Computed values

Calculations on gaseous Ru(CO)(CNMe) (name: carbonyl(methyl isocyanide)ruthenium) with ωB97M-V//ωB97X-D3(BJ) (remark: not checked against measurements; unsure, as CCSD(T) disagrees; spin-contaminated; lacks the spin-orbit correction) yield a vertical detachment energy (VDE) of the anion of 1.37 eV. Calculations on gaseous Cu(acac)(NH3) (name: (acetylacetonato)(ammine)copper) with r²SCAN-D4//ωB97X-D3(BJ) (remark: not checked against measurements; the ion is at best metastable) yield an anion VDE (anion is a weakly bound complex of fragments) of 1.33 eV. With ωB97M-V//ωB97X-D3(BJ), we obtain for gaseous Mo(NtBu)2 (name: bis(tert-butylimido)molybdenum) (remark: not checked against measurements) a vertical detachment energy (VDE) of the anion of 1.87 eV. Calculations on gaseous Ir(OMe) (name: methoxoiridium) with CCSD(T)//ωB97X-D3(BJ) (remark: not checked against measurements; a ground state's spin is unsure; not a one-electron transition, so may not be a spectrum's first strong band) yield a vertical detachment energy (VDE) of the anion of 1.55 eV.